r²SCAN+rVV10 gives Au$_{2}$NaPSe$_{4}$ (I222, no. 23) a P–Se nearest-neighbor distance of 2.24 angstrom, an Au–Se nearest-neighbor distance of 2.44 angstrom and a Na–Se nearest-neighbor distance of 2.91 angstrom. r²SCAN predicts that ZnAu$_{6}$Ag$_{2}$ (P4$_{2}$/mnm, no. 136) has an Au–Zn nearest-neighbor distance of 2.76 angstrom and an Ag–Au nearest-neighbor distance of 2.84 angstrom.